Calculated properties

gaseous SiF(NH2)3, name: triaminofluorosilane; binary-encounter-Bethe (BEB) theory on G0W0 levels//ωB97X-D3(BJ) (remark: not checked against measurements); total electron-impact ionization cross section at 70 eV 12.0 Å²; total electron-impact ionization cross section at 100 eV 12.0 Å²; total electron-impact ionization cross section at 200 eV 9.86 Å²; total electron-impact ionization cross section at 500 eV 5.97 Å²; total electron-impact ionization cross section at 1000 eV 3.66 Å²
gaseous MgI(OH), name: hydroxoiodomagnesium; binary-encounter-Bethe (BEB) theory on G0W0 levels//ωB97X-D3(BJ) (remark: not checked against measurements); total electron-impact ionization cross section at 70 eV 10.3 Å²; total electron-impact ionization cross section at 100 eV 9.52 Å²; total electron-impact ionization cross section at 200 eV 7.11 Å²; total electron-impact ionization cross section at 500 eV 4.00 Å²; total electron-impact ionization cross section at 1000 eV 2.39 Å²
gaseous In(CH2Ph)Cl2, name: (benzyl)dichloroindium; binary-encounter-Bethe (BEB) theory on G0W0 levels//ωB97X-D3(BJ) (remark: not checked against measurements); total electron-impact ionization cross section at 70 eV 27.4 Å²; total electron-impact ionization cross section at 100 eV 26.5 Å²; total electron-impact ionization cross section at 200 eV 21.0 Å²; total electron-impact ionization cross section at 500 eV 12.3 Å²; total electron-impact ionization cross section at 1000 eV 7.51 Å²
gaseous MoO2(OMe), name: methoxodioxomolybdenum; binary-encounter-Bethe (BEB) theory on G0W0 levels//ωB97X-D3(BJ) (remark: not checked against measurements); total electron-impact ionization cross section at 70 eV 12.2 Å²; total electron-impact ionization cross section at 100 eV 12.4 Å²; total electron-impact ionization cross section at 200 eV 10.4 Å²; total electron-impact ionization cross section at 500 eV 6.42 Å²; total electron-impact ionization cross section at 1000 eV 3.97 Å²
gaseous SiMe3(NEtMe), name: (ethylmethylamino)trimethylsilane; binary-encounter-Bethe (BEB) theory on G0W0 levels//ωB97X-D3(BJ) (remark: not checked against measurements); total electron-impact ionization cross section at 70 eV 24.7 Å²; total electron-impact ionization cross section at 100 eV 23.8 Å²; total electron-impact ionization cross section at 200 eV 18.6 Å²; total electron-impact ionization cross section at 500 eV 10.7 Å²; total electron-impact ionization cross section at 1000 eV 6.46 Å²
gaseous RhI, name: rhodium monoiodide; binary-encounter-Bethe (BEB) theory on G0W0 levels//ωB97X-D3(BJ) (remark: not checked against measurements); total electron-impact ionization cross section at 70 eV 12.6 Å²; total electron-impact ionization cross section at 100 eV 11.9 Å²; total electron-impact ionization cross section at 200 eV 9.14 Å²; total electron-impact ionization cross section at 500 eV 5.28 Å²; total electron-impact ionization cross section at 1000 eV 3.18 Å²
gaseous La(OH)(OEt)2, name: diethoxo(hydroxo)lanthanum; binary-encounter-Bethe (BEB) theory on Hartree-Fock orbitals with an ωB97M-V threshold (remark: not checked against measurements); total electron-impact ionization cross section at 70 eV 21.6 Å²; total electron-impact ionization cross section at 100 eV 21.4 Å²; total electron-impact ionization cross section at 200 eV 17.4 Å²; total electron-impact ionization cross section at 500 eV 10.4 Å²; total electron-impact ionization cross section at 1000 eV 6.36 Å²
gaseous SnH2(OMe), name: dihydrido(methoxo)tin; binary-encounter-Bethe (BEB) theory on G0W0 levels//ωB97X-D3(BJ) (remark: not checked against measurements); total electron-impact ionization cross section at 70 eV 9.93 Å²; total electron-impact ionization cross section at 100 eV 9.50 Å²; total electron-impact ionization cross section at 200 eV 7.38 Å²; total electron-impact ionization cross section at 500 eV 4.26 Å²; total electron-impact ionization cross section at 1000 eV 2.57 Å²